compound, space group, method, remark, mixing energy relative to SnTiO3 and SnZrO3 in the P4mm structure [meV per atom]
TiZrSn2O6, "I4mm, #107", PBE0, doubtful: it includes the strain energy of another functional's geometry, 9.771